Simulation summary

monoclinic Au4In3Ga (space group P2/c) by DFT-r2SCAN → enthalpy of formation -0.22 eV per atom
Nb2Co3Ir (space group P63/mmc) by DFT-r2SCAN → enthalpy of formation -0.21 eV per atom
tetragonal Sr2Ir3ZnGa4 (space group P-4m2) by DFT-r2SCAN → enthalpy of formation -0.55 eV per atom
Ba3Sr3Sb2N2 (space group P63/mmc) by r²SCAN+rVV10 → enthalpy of formation -1.14 eV per atom
orthorhombic K3InI4 (space group Cmmm) by r²SCAN+rVV10 → enthalpy of formation -1.38 eV per atom
tetragonal FeCo (space group P4mm) by DFT-r2SCAN → enthalpy of formation -0.17 eV per atom
orthorhombic BaIn2ThCl8 (space group Pmmm) by r²SCAN+rVV10 → enthalpy of formation -2.12 eV per atom
tetragonal NdTeO3Br (space group P4/nmm) by r²SCAN+rVV10 → enthalpy of formation -2.13 eV per atom
tetragonal Pd5Au4Bi (space group P4/mmm) by DFT-r2SCAN → enthalpy of formation -0.11 eV per atom
TaNbIrPd (space group Pmmm) by DFT-r2SCAN → enthalpy of formation -0.46 eV per atom
triclinic C22H12N6NiS4 (space group P-1) by r²SCAN+rVV10 → enthalpy of formation 0.10 eV per atom
tetragonal Mn2PdAu9 (space group P4/mmm) by DFT-r2SCAN → enthalpy of formation -0.17 eV per atom
perovskite NdRhO3 (space group Pnma) by DFT-r2SCAN → enthalpy of formation -2.35 eV per atom
cubic cobalt distannide (space group Fm-3m) by DFT-r2SCAN → enthalpy of formation 0.06 eV per atom
monoclinic NiCuGa (space group Cm) by DFT-r2SCAN → enthalpy of formation -0.23 eV per atom
K2In3GaBr6 (space group C2/m) by r²SCAN+rVV10 → enthalpy of formation -1.06 eV per atom
WPdB (space group Cmcm) by DFT-r2SCAN → enthalpy of formation -0.23 eV per atom
cubic MgTiCuZn (space group F-43m) by DFT-r2SCAN → enthalpy of formation -0.11 eV per atom
hexagonal NdRh3Si2 (space group P6/mmm) by DFT-r2SCAN → enthalpy of formation -1.07 eV per atom
monoclinic KNp2Br6 (space group C2/m) by r²SCAN+rVV10 → enthalpy of formation -1.80 eV per atom
orthorhombic Sr6Ag5Au (space group Cmmm) by DFT-r2SCAN → enthalpy of formation -0.32 eV per atom
monoclinic K2Cu2NpSe4 (space group C2/m) by r²SCAN+rVV10 → enthalpy of formation -1.20 eV per atom
monoclinic C3H4N6O2 (space group P2_1/c) by r²SCAN+rVV10 → enthalpy of formation 0.08 eV per atom
orthorhombic CsRb2PuCl5 (space group Immm) by r²SCAN+U → enthalpy of formation -2.22 eV per atom